DFT results

Q: What does PBEsol+D3(BJ) give for Ag₂Au₆Ga₂Sb [Cm, no. 8] (remark: doubtful: it includes the strain energy of another functional's geometry)?
A: The enthalpy of mixing ΔH_mix from the C2/m end members Au₈Ga₂Sb and Ag₈Ga₂Sb is -53.39 meV/atom.